Compound; Space group; System; Theory; Remark; Result
monoclinic Cd2 Mg2 S1 Te3; Cm; -; DD-r2SCANH; -; theoretical minimum direct band gap 2.575 eV
tetragonal Ga1 Nb1 O4; I-4; +1% uniaxial strain parallel to [110]; r2SCAN meta-GGA; -; "softest optical mode frequency at q = 0 (negative if unstable) 14.25 cm^-1; average electronic part of the relative permittivity 2.351; mean long-wavelength refractive index 1.533"
Cu2CdSiSSe3; Cm; -0.8% uniaxial strain along [100]; HSE06 hybrid DFT; without LO-TO splitting; highest optical phonon frequency at Γ 480 cm^-1
Zr2N2Te; P63/mmc; at 10 GPa; DFT-LDA; -; theoretical band gap 0.00 eV